{"compound": "monoclinic InVO4", "space_group": "C2/m, No. 12", "system": "Hf on the vanadium site (Hf_V) (site 1 of 2), 1 in 4", "method": "hybrid DFT (HSE06)", "a-axis lattice constant [Å]": 9.951, "b-axis lattice constant [Å]": 10.00, "c-axis length [Å]": 7.063, "average distance from the impurity site to the 4 nearest atoms [Å]": 2.002, "per-atom volume change ΔV/V_0 [%]": 2.086}
{"compound": "palladium telluride (Pd3Te4)", "space_group": "I4_1/amd, No. 141", "system": "Cu on the Pd site (Cu_Pd) (4-fold site), 1 in 12", "method": "PET-OMat-S (machine-learned potential)", "substitutional energy [eV]": 0.68}
{"compound": "V5BGe3", "space_group": "P6_3/mcm, No. 193", "system": "Cr on the vanadium site (Cr_V) (8-fold site), 1 in 20", "method": "DFT (r2SCAN)", "substitutional energy [eV]": 1.03}
{"compound": "barium indium oxide (Ba2InO4)", "space_group": "I4/mmm, No. 139", "system": "(0 0 1)-oriented surface, 19.8 Å film", "method": "BLYP", "remark": "doubtful: it includes the strain energy of another functional's geometry", "surface energy γ [J m⁻²]": 0.40}
{"compound": "InGa5AsSb5", "space_group": "P3m1, No. 156", "system": "P on the Sb site (P_Sb) (site 1 of 5), 1 in 20", "method": "DFT (PBEsol)", "theoretical electronic gap between occupied and empty levels [eV]": 0.000}
{"compound": "titanium tin antimonide (TiSnSb)", "space_group": "Fddd, No. 70", "system": "(1 0 0)-oriented surface, 8.2 Å film", "method": "DFT (r2SCAN)", "average nearest-neighbour interatomic distance [Å]": 2.766, "distance between the top and bottom atomic planes of the slab [Å]": 6.880, "minimum interatomic distance [Å]": 2.693}
{"compound": "LaFeSi2", "space_group": "Cmcm", "system": "(001) surface, 10.0 Å film", "method": "rVV10", "magnetic moment [Bohr magnetons per atom]": 0.21}
{"compound": "Pb3S2Te", "space_group": "C2/c, No. 15", "method": "MACE-MPA-0 (machine-learned potential)", "lowest Γ-point phonon frequency excluding acoustic modes (imaginary reported as negative) [1/cm]": -48.82}